Computed values

- the second transition state in the aqueous cleavage of the Sn-O bond of Sn(OH)3-OIn(OH)2(H2O) (a cluster model of an oxide of In, Ga, Zn or Sn, such as IGZO or ITO) by H3PO4, 3 further explicit waters, etchant at 1 mol/L, a path on which the metal first binds the new group; at this point: H transfer: ωB97M-V/SMD//B3LYP-D4 WBI(Sn–O_leaving) 0.24, intrinsic atomic orbital (IAO) charge on the Sn center 1.94 e, IAO charge on the leaving O -0.74 e
- intermediate in the aqueous cleavage of the Sn-O bond of Sn(CH3)2(OH)-OSn(OH)2CH3 (a cluster model of a tin-oxo resist) by H2O2 (keeping its O-O bond), 3 further explicit waters, etchant at 1 mol/L, a path on which the metal first binds the new group; at this point: with the bond whole and a new group other than water on the metal: ωB97M-V/SMD//B3LYP-D4 WBI(Sn–O_leaving) 0.50, intrinsic atomic orbital (IAO) charge on the Sn center 1.72 e, IAO charge on the leaving O -0.87 e
- third transition state in the aqueous cleavage of the Sn-O bond of Sn(CH3)(OH)2-OSn(OH)2CH3 (a cluster model of a tin-oxo resist) by HF2⁻, 3 further explicit waters, etchant at 1 mol/L, a path on which the metal first binds the new group; at this point: Sn-O breaks: ωB97M-V/SMD//B3LYP-D4 WBI(Sn–O_leaving) 0.09, intrinsic atomic orbital (IAO) charge on the Sn center 1.89 e, IAO charge on the leaving O -0.88 e